First-principles data

## GeSe4Sn (C2/m, No. 12), +1.5% biaxial strain parallel to (100), zero out-of-plane strain
optB88-vdW results
lowest zone-center optical phonon frequency (negative if imaginary): 57.90 cm-1

## Al3Cu2Sr (P6/mmm, No. 191), with the lattice vectors of SrAg2Al3
r²SCAN results
ρλ along the c-axis: 15.50 10⁻¹⁶ Ω m²

## Fe3GaZn2 (P6/mmm, No. 191), with the lattice vectors of Fe3GaSn2
GGA-PBEsol results
net magnetic moment μ: 0.00 μB/atom

## Mo4O16PbSn3 (R3, No. 146)
PET-OMAD-S (machine-learned potential) results
compression modulus: 22 GPa

## Ag3SbS2Se2 (C2)
r²SCAN results
calculated energy gap: 0.28 eV

## AlBNP (P3m1, No. 156), -3% [1-100] uniaxial strain
PET-MAD-S 1.6 (machine-learned potential) results
κl,avg (300 K): 213.5 W m⁻¹ K⁻¹
lattice thermal conductivity κ⊥ (normal to c) at room temperature: 250.2 W m⁻¹ K⁻¹
c-axis phonon thermal conductivity κph at room temperature: 140.2 W m⁻¹ K⁻¹
mean κ_lat of the monoisotopic crystal at room temperature: 218.8 W m⁻¹ K⁻¹

## TiCr3 (Immm)
HSE results
formation energy per atom: 0.82 eV per atom

## C2SnZr (P3m1, No. 156)
r²SCAN results
remark: doubtful
directional harmonic mean hole mass ⟨1/mh*⟩⁻¹: 0.910 m₀

## AlN3Sc2 (Immm, No. 71), 5 GPa
r²SCAN results
remark: without LO-TO splitting
ω_max(Γ): 655 cm-1

## Al2ScZn (F-43m, No. 216), with the lattice vectors of Mg2ScZn
r²SCAN results
mean nearest-neighbour distance: 2.941 Å
mean distance d_avg of the 8 nearest atoms from the Al site: 2.941 Å

## Al3BiIn3P5 (P3m1, No. 156)
GGA-PBEsol results
density of states within about 0.4 eV of the Fermi energy: 0.164 states/eV per atom
C11: 93.79 GPa
C12: 45.81 GPa
C13: 47.25 GPa
C33: 108.9 GPa
C44: -3.63 GPa

## F6LuRh (R-3, No. 148)
HSE results
calculated minimum direct band gap: 4.502 eV